With HISS, we obtain for an N vacancy near the interface of SiO2 on Si3N4 (1.8 Å into the amorphous Si3N4 from interface 1, at a site bonded to 3 Si) (remark: one site in one model; the defect moves or rebonds away from this site; the same calculation in HSE06 missed its lab check) a (+1/-1) charge transition level above the VBM of amorphous Si$_3$N$_4$ of 3.01 eV. With r²SCAN+rVV10, we obtain for the reaction BuSH → SBu* + H* (by S-H scission, with the H going to the surface's O; BuSH = butanethiol) on (2×1)-O/W(110) with 1/2 ML of O at 3-fold sites (1.13 nm² cell) a d$_{TS}$(H–O) of the bond formed in the reaction of 1.37 angstrom, a d$_{TS}$(S–H) of the bond cleaved in the reaction of 1.54 angstrom and a lower bound on ν$_{imag}$ of the transition state of 1000 cm-1. Calculations on a Mn$_{i}$ center in CuAu-I ordered In$_{0.5}$Ga$_{0.5}$As (space group P$\bar{4}$m2, #115) (an ordered alloy, in the lowest form on its migration path) with HSE06 (remark: not checked against measurements) yield a relaxation volume at charge +2, Fermi level at the top of the valence band of 20.8 Å^3 and a V$_{rel}$ (q = +2, E$_F$ = CBM) of 54.1 Å^3. Calculations on O-deficient, Al-doped monoclinic HfO$_2$ (P21/c), 6.25% of cation sites holding Al and 1.56% of O sites empty for charge neutrality (clamped to the polar phase's (001) plane at +1% biaxial strain, in its own lowest orientation, one quasi-random Hf30Al2O63 cell) with r²SCAN+rVV10 (remark: not checked against measurements) yield an energy above the polar Pca2_1 film of -41.0 meV per formula unit. Calculations on the reaction Ru(acac)2(CO)* → Ru(acac)2* + CO* on Al-terminated RuAl(100) (acac: acetylacetonate) with rev-vdW-DF2 (remark: the saddle has no imaginary mode on a rigid slab) yield a breaking Ru-C bond distance at the TS of 3.28 angstrom, a net Bader charge of the adsorbate at the transition state of -4.97 e and a change in forward activation energy on including zero-point energy of -0.06 eV. Calculations on antipolar o-HfO$_2$ (Pbca) with 3.12% Ni cation substitution compensated by 1.56% vacancies on the O sublattice (stress-free, one quasi-random Hf31NiO63 cell) with HSE06 on r²SCAN+rVV10 geometries (remark: not checked against measurements) yield a top of the occupied states relative to that of the polar Pca2_1 phase, anion-aligned of -0.15 eV and a conduction-band-minimum shift from the polar Pca21 phase's value, anion-aligned of -0.03 eV. Calculations on the reaction Rh(cyclo[CH2CH2CHCHCH2CHCHCH])(acac)* → Rh(acac)* + cyclo[CH2CH2CHCHCH2CHCHCH]* on Rh(211) (acac: acetylacetonate) with harmonic transition-state theory on optB88-vdW//rev-vdW-DF2 (remark: the same calculation in rev-vdW-DF2 missed its lab check on barriers) yield a log10 k$_f$(200 °C) in s⁻¹ of 7.3, a log10 k$_f$(300 °C) in s⁻¹ of 8.2, a log10 k$_f$(400 °C) in s⁻¹ of 8.9 and a lg(k$_{rev}$/s⁻¹) at 300 °C, site-normalised, unit coverages of 7.2. Calculations on an H atom (neighbours Zn at 1.63 Å (which has 3 O), Zn at 2.13 Å (3 O), In at 2.16 Å (5 O); nearest O at 2.63 and 2.78 Å) at an O vacancy holding one H (charge 0; as H on metal; the missing O was bonded to 1 In, 1 Ga and 2 Zn; nearest metals Zn at 1.7 Å, In at 2.1 Å, Ga at 2.3 Å, Zn at 2.4 Å and In at 3.4 Å) in a-InGaZnO$_4$ cooled at a rate of 270 × 10¹² K/s with r2SCAN (remark: not checked against measurements; a learned potential made the glass; it may ionize in a larger cell; this form is never the stable one in HSE06) yield an isotropic ¹H HFCC of 138 MHz, a ¹H HFCC (smallest-magnitude principal component) of 132 MHz, a principal value of A(¹H) with the second-largest magnitude of 134 MHz and a ¹H hyperfine interaction along the principal axis of strongest coupling of 149 MHz. With PBEsol + Boltzmann transport with a constant mean free path, we obtain for Hf$_5$Pd$_9$P$_7$ (space group Amm2, #38) (r2SCAN structure, axes a < c < b) (remark: the same calculation in r2SCAN missed its lab check; so anisotropic that a polycrystal's value can lie far from the mean) a n$_H$(295 K) from the magnitude of the mean Hall coefficient of 2.60 ×10²² cm⁻³ and a μ$_H$/λ at 295 K (mean free path λ in nm) of 0.427 cm² V⁻¹ s⁻¹. Calculations on wurtzite AlN with Zn on 2.08% of the cation sites and O on 2.08% of the anion sites (stress-free, one quasi-random Al47ZnN47O cell) with LDA (remark: the same calculation in HSE06 missed its lab check) yield a calculated band-gap energy (counting any defect levels) of 4.1 eV. With r²SCAN+rVV10, we obtain for a surface O atom (bonded to 3 Ti, and to Hf of the adsorbate; 0.1 Å above the adsorbate-free surface's top heavy atom) beside intact adsorbed HfCl4 on TiN(111), with a full layer of O in the places of the next N, and H on one O in three (coverage 1.08 per nm²) (remark: an idealized termination) a minimum bond distance r$_{min}$(O–Ti) of 2.14 angstrom, a maximum bond distance r$_{max}$(O–Ti) of 2.15 angstrom and a surface–adsorbate O–Hf bond length of 2.02 angstrom. Calculations on a pair of neutral Nb and I atoms in vacuum (lowest electronic state found, relative to the separate atoms) with scalar-relativistic MP2 (remark: not checked against measurements) yield an interatomic potential at 0.8 Å of 626.9 eV, an interatomic potential at 0.9 Å of 399.0 eV, an interatomic potential at 1 Å of 264.3 eV, an interatomic potential at 1.1 Å of 177.8 eV, an interatomic potential at 1.2 Å of 119.9 eV and an interatomic potential at 1.3 Å of 81.41 eV.